Simulation summary

| crystal | space group | case | method | result | expt. |
|---|---|---|---|---|---|
| V2GeN | P63/mmc | on the lattice of Ti2GeN | DFT-r2SCAN | ⟨dNN⟩ 2.224 Å; mean distance d_avg of the 3 nearest atoms from the V site 2.036 Å | - |
| BaMgInSn2 | I-4m2 | - | DFT-PBEsol | calculated band gap 0.0 eV | - |
| TaInS2 | P-6m2 | +1.2% uniaxial strain parallel to [0001] | DFT-HSE06 | calculated band gap 0.0 eV | - |
| Al3BN2P2 | P-4m2 | - | OFR2 | E_form -0.8 eV/atom | - |
| Mg4ZnTe5 | I-4m2 | - | DFT-HSE06 | effective mass of electrons 0.18 m₀ | - |
| LaPtGa3 | Fmm2 | - | rev-vdW-DF2 | mean density of states in a window of roughly ±0.4 eV centred on EF 0.436 states/eV per atom | - |
| Ca2SnS3 | P-3m1 | - | MVS | mh* (harmonic average over directions) 0.538 m₀ | - |
| HfTi2Ag3 | P4/mmm | using the HfTi2Zn3 cell parameters | DFT-r2SCAN | ⟨dNN⟩ 2.728 Å; mean distance d_avg of the 14 nearest atoms from the Ag site 2.933 Å | - |
| KCaSb | P63/mmc | - | DFT-PBEsol | mh* (harmonic average over directions) 0.139 m₀; G_VRH 20.33 GPa; polycrystalline Young's modulus (Hill) 49.58 GPa; stiffness matrix element C11 60.97 GPa; stiffness matrix element C12 20.95 GPa | - |
| Cu3VS3Se | R3m | - | DSH | calculated smallest direct gap 2.751 eV | - |
| In4BiSb2Se | I-42m | - | DFT-r2SCAN | lattice parameter a 6.606 Å; c lattice constant 13.16 Å; mass per unit volume 5.728 g/cm^3; ⟨dNN⟩ 2.821 Å; min. Se–1NN distance 2.785 Å; maximum first-shell Se–neighbour separation r_max 2.785 Å | - |
| Mg2PbS3 | P-3m1 | biaxial ε∥ = +1%, (0001) plane | DFT-HSE06 | calculated band gap 1.9 eV | - |
| Y2Au2Sn | Immm | using the Y2Pt2Sn cell parameters | DFT-PBEsol | lowest ω_opt(Γ) (< 0 if imaginary) 21.31 cm-1 | - |
| MoSe2 | Pa-3 | - | DFT-PBEsol | E_form -0.2 eV/atom | MoSe2 (P63/mmc): formation enthalpy = -234.4 kJ/mol (298 K, fluorine combustion calorimetry) |
| LiZnSO4F | C2/c | - | DFT-PBEsol | E_form -1.8 eV/atom | - |
| K2Tl2Se3S | Fmm2 | - | DFT-r2SCAN | E_form -0.8 eV/atom | - |